## InGaAl2Sb4 (Pmm2)
GGA-PBEsol results
lattice constant a: 4.410 Å
lattice constant b: 8.837 Å
lattice constant c: 6.232 Å
density: 4.961 g/cm³
mean distance to the nearest neighbour: 2.676 Å

## GaSc3N4 (P-6m2)
HSE06 hybrid DFT results
calculated band gap: 2.30 eV

## PbCl2, sheet
HSE06 hybrid DFT results
calculated band gap: 4.04 eV

## In2GaAlO6 (P-6m2), uniaxial strain ∥ [0001]: +2.25%
GW (G0W0@PBE) results
calculated band gap: 3.35 eV

## ScBiRu2O6 (R3)
r²SCAN+rVV10 results
volume: 11.8 Å³/atom

## Ag3In2Sn (P4/mmm), uniaxial strain ∥ [100]: +2.25%
MACE-MPA-0 (machine-learned potential) results
energy relative to the unstrained cell: 0.683 meV/atom
uniaxial stress, positive in tension: 0.426 GPa

## SnTiS4 (P-3m1)
SevenNet-l3i5+D3(BJ) (machine-learned potential) results
volume: 20.2 Å³/atom

## CuAlSiSe4 (Ama2)
GGA-PBE results
formation energy: -0.40 eV/atom